DFT results

## CuAg2Co [P3m1]
WC results
density of states within about 0.4 eV of the Fermi level: 0.610 states/eV per atom
spin polarisation near the Fermi level: -51.36 %
largest spin moment on one atom: 1.761 μB

## Zr2Hf4C3N3 [Pmm2]
HSE03 results
density of states within about 0.4 eV of the Fermi level: 0.216 states/eV per atom

## BiZr [P2_13], neutral C at an interstitial site, 32-atom simulation cell
DFT-HSE06 results
density of states within about 0.4 eV of the Fermi level: 0.362 states/eV per atom

## AlPt4Sc2Si3 [P-4m2], In substitutional on Si (8-fold site), 1 out of 12
optB88-vdW results
density of states within about 0.4 eV of the Fermi level: 0.575 states/eV per atom

## PtIrSr6 [P-31c], neutral Pt-on-Ir antisite defect, 32-atom simulation cell
DFT-PBEsol results
density of states within about 0.4 eV of the Fermi level: 0.604 states/eV per atom

## ordered Sn0.6Ge0.4 [I-4m2], neutral Ge-on-Sn antisite defect (site 2 of 3), 30-atom simulation cell
DFT-r2SCAN results
density of states within about 0.4 eV of the Fermi level: 0.066 states/eV per atom

## AlNb2C MAX phase, Cr substitutional on Nb, 1 out of 16
DFT-PBEsol results
density of states within about 0.4 eV of the Fermi level: 0.403 states/eV per atom

## TaRhCo4 [F-43m], Ni substituting for Co, 1 in 16
rVV10 results
density of states within about 0.4 eV of the Fermi level: 1.377 states/eV per atom
spin polarisation near the Fermi level: -53.94 %
largest spin moment on one atom: 1.439 μB

## Y2PtSi3 [P6/mmm], Ti substituting for Y (next to 12 Si), 1 in 8
DFT (LDA) results
density of states within about 0.4 eV of the Fermi level: 0.361 states/eV per atom

## Cu3Au-type Cu3Pt, Na substitutional on Pt, 25% Na-doped
TM results
density of states within about 0.4 eV of the Fermi level: 0.351 states/eV per atom

## Ga2Cu2ScMg [P-3m1], Ag substitutional on Cu, 1 out of 12
SOGGA results
density of states within about 0.4 eV of the Fermi level: 0.417 states/eV per atom

## ZnSr3N [Pm-3m]
HISS results
density of states within about 0.4 eV of the Fermi level: 0.552 states/eV per atom

## Ti2GaN [P63/mmc]
DFT (LDA) results
density of states within about 0.4 eV of the Fermi level: 0.438 states/eV per atom

## Pd5Pt5Fe2 [C2/m], Cu substitutional on Pd (next to 2 Fe, 4 Pd and 6 Pt), 1 out of 15
DFT-r2SCAN results
density of states within about 0.4 eV of the Fermi level: 0.758 states/eV per atom
spin polarisation near the Fermi level: -17.23 %
net spin moment of the cell: 29.95 μB
largest spin moment on one atom: 3.560 μB

## MgPd2Ga [P4/mmm], neutral H interstitial, 32-atom cell
optB86b-vdW results
density of states within about 0.4 eV of the Fermi level: 0.345 states/eV per atom

## TcRb2F6 [P-3m1], neutral F vacancy, 27-atom simulation cell
HSE12s results
remark: doubtful: the average over energy may be far from the value at the Fermi level itself, and can even change the other way
density of states within about 0.4 eV of the Fermi level: 0.381 states/eV per atom

## Ni6Fe6CoMn3 [I4mm]
DFT-HSE06 results
density of states within about 0.4 eV of the Fermi level: 0.291 states/eV per atom
spin polarisation near the Fermi level: -31.90 %
largest spin moment on one atom: 3.875 μB

## Ti3GaC [Cmcm]
r2SCAN+D3(BJ)-ATM results
density of states within about 0.4 eV of the Fermi level: 0.609 states/eV per atom

## Ba4PdSeI2 [P2/m], neutral Pd interstitial, 32-atom cell
r2SCAN+SOC results
density of states within about 0.4 eV of the Fermi level: 0.598 states/eV per atom

## MgCaSr14 [P4/mmm], neutral Sr vacancy (site 4 of 5), 32-atom simulation cell
r2SCAN+SOC results
density of states within about 0.4 eV of the Fermi level: 1.230 states/eV per atom

## Al6Cu2Ni3Co [Amm2]
HSE12 results
density of states within about 0.4 eV of the Fermi level: 0.238 states/eV per atom

## NiCo2Te4 [I41/amd]
DFT (LDA) results
density of states within about 0.4 eV of the Fermi level: 0.460 states/eV per atom

## A15 AuTa3
SG4 results
density of states within about 0.4 eV of the Fermi level: 1.117 states/eV per atom

## TiNb8 [C2/m]
DFT-r2SCAN results
density of states within about 0.4 eV of the Fermi level: 1.383 states/eV per atom